Ti2ZrS4Se2 (P3m1), +0.5% biaxial strain in the (0001) plane; rVV10; lowest zone-centre optic mode frequency (negative when imaginary) 24.67 cm⁻¹
Ca3Al2As4 (C2/c), -2.4% biaxial strain in the (010) plane; PET-MAD-S 1.6 (machine-learned potential); volume per atom 23.3 A^3/atom
GaZnCsF6 (P312); LDA; E_form -2.78 eV per atom
GaCd2LiS4 (I-42m); LDA; bulk modulus B0 56 GPa
CdBeSe2 (P-4m2); PBEsol; mean phonon thermal conductivity κph at a temperature of 300 K 10.49 W/mK; basal-plane (⊥ c) lattice thermal conductivity at room temperature 11.74 W/mK; κph ∥ c at room temperature 7.989 W/mK; directionally averaged lattice thermal conductivity at room temperature without isotope scattering 11.06 W/mK
alpha-PtTi; r²SCAN; E_form -1.00 eV per atom
LaPdPb2Si (I4mm); HSE06; lowest zone-centre optic mode frequency (negative when imaginary) 57.14 cm⁻¹
VPbO2H (P4/mmm); SOGGA (remark: not the ground state; doubtful); volume per atom 11.2 A^3/atom
ordered LiSe0.75S0.25 (P3m1), +1.8% shear strain between [0001] and [11-20]; r²SCAN; strain energy 0.157 meV/atom; σ_shear 0.163 GPa
Cu2Sr (Fd-3m), on the lattice of SrPt2; WC; near-Fermi-level density of states (DOS, window half-width ≈ 0.2 eV) 0.691 states/eV per atom
chalcopyrite MgSiP2, +2.25% shear strain between [100] and [001]; r²SCAN; static dielectric constant 10.1
Co2RuFeZr2Sc2 (I4mm), +2.4% biaxial strain in the (001) plane; r2SCAN+rVV10; volume per atom 16.2 A^3/atom
OsRbF6 (R-3m); MS-B86bl; volume per atom 19.7 A^3/atom
NiRhLu2 (P4/mmm); HSE06; volume per atom 18.4 A^3/atom
ZnNi3 (P4/mmm); PBEsol; near-Fermi-level density of states (DOS, window half-width ≈ 0.2 eV) 1.290 states/eV per atom; mean Fermi speed 2.239 10⁵ m/s; spin polarization near EF -58.83 %; largest local magnetic moment (spin contribution) 0.480 μB
Hf2Mo (Cmcm), on the lattice of Ta2Mo; r²SCAN; near-Fermi-level density of states (DOS, window half-width ≈ 0.2 eV) 1.098 states/eV per atom
NbAlPb2O6 (Fm-3m), +1.2% shear strain between [001] and [110]; r2SCAN+rVV10; strain energy 0.629 meV/atom; σ_shear 1.402 GPa
Cu6AgPt (P4/mmm); r²SCAN; near-Fermi-level density of states (DOS, window half-width ≈ 0.2 eV) 0.251 states/eV per atom
FeN4 (P-1); PBEsol; near-Fermi-level density of states (DOS, window half-width ≈ 0.2 eV) 0.340 states/eV per atom; spin polarization near EF -43.91 %; largest local magnetic moment (spin contribution) 0.111 μB
rhombohedral GaLaO3, -3% uniaxial strain along [0001]; HSE06; calculated min. direct gap 5.561 eV; vs observed: unstrained GaLaO3 (orthorhombic perovskite, Pnma): band gap 4.4 eV
AuTa4 (I4/m); SOGGA11; volume per atom 18.3 A^3/atom
YInNa2IBr5 (P1), on the lattice of Na2InSbIBr5; r2SCANh; calculated band gap 3.99 eV
Na2Se5 (C2/m); SevenNet-l3i5 (machine-learned potential); volume per atom 26.2 A^3/atom
Ga4PAs2Sb (P-42m); vdW-DF3-opt2; volume per atom 23.8 A^3/atom
ordered BeSn0.5Si0.5P2 (I-4), +3% biaxial strain in the (001) plane, other dimensions held; MACE-MPA-0 (machine-learned potential); strain energy 16.63 meV/atom; mean in-plane normal stress in the tension-positive convention 4.516 GPa
AuCu3F8 (C2/m); r2SCAN+D3(BJ) (remark: not the ground state); average distance from Au to its 4 nearest neighbors 2.088 Å; average distance from Cu to its 4 nearest neighbors 1.897 Å
TiAl3-type InPd3 (I4/mmm), +0.75% uniaxial strain along [110]; HSE06 (remark: without LO-TO splitting); maximum zone-center phonon frequency (no LO-TO splitting) 199 cm⁻¹
PtSO4 (I-4); PBEsol; E_form -0.87 eV per atom
ZnBa3O (Pm-3m); r²SCAN; lowest zone-centre optic mode frequency (negative when imaginary) 18.84 cm⁻¹
CdSrK2Cl6 (Fm-3m); r²SCAN; conduction-band effective mass 0.41 m_e
Nb2CP2 (C2/m); HSE06+D3(BJ); lowest zone-centre optic mode frequency (negative when imaginary) 140.3 cm⁻¹
Hf3S3Se2Te (P3m1), +0.75% biaxial strain in the (0001) plane; r2SCAN+D3(BJ); volume per atom 24.9 A^3/atom